Simulation summary

trigonal yttrium oxide fluoride, Ta_i center | r²SCAN with HSE06 band edges (remark: further charges may be stable) | number of unpaired electrons in the +5 charge state 0.00 | number of unpaired electrons in the +3 charge state 2 | number of unpaired electrons in the +2 charge state 1 | number of unpaired electrons in the +1 charge state 0.00
Ca5(BO3)3F (space group Cm), V_B center, crystallographic site 2a located at 0.35, 0, 0.68 | r²SCAN with HSE06 band edges | number of unpaired electrons in the +2 charge state 1 | number of unpaired electrons in the +1 charge state 0.00 | number of unpaired electrons in the -1 charge state 0.00 | number of unpaired electrons in the -2 charge state 1 | number of unpaired electrons in the -3 charge state 0.00